Computed values

NbN (Fm-3m, cubic), under (111)[1-10] shear, all other stress components relaxed
functional: r²SCAN
remark: in r2SCAN the structure is unstable, or nearly so, even before it's strained
min. Nb-N distance at max. stress (neighbors defined at zero strain): 2.16 Å
maximum Nb–N bond length at peak stress (bonds as defined in the unstrained crystal): 2.26 Å